scalar-relativistic r²SCAN predicts that an isolated system of one neutral lithium atom and one neutral lead atom (energetically lowest electronic state obtained) has an energy of the second-lowest electron configuration found relative to the lowest at r = 1.3 Å of 0.20 eV, an energy of the second-lowest electron configuration found relative to the lowest at r = 1.5 Å of 0.26 eV, an energy of the second-lowest electron configuration found relative to the lowest at r = 1.6 Å of 0.54 eV and an energy of the second-lowest electron configuration found relative to the lowest at r = 2.2 Å of 0.96 eV.